Computed values

When gaseous IrF3 (name: iridium trifluoride) is calculated with CCSD(T)//ωB97X-D3(BJ) (remark: not checked against measurements; a ground state's spin is unsure), the IP_ad is 10.83 eV, the adiabatic electron affinity is 3.01 eV and the vertical detachment energy of the anion is 3.45 eV.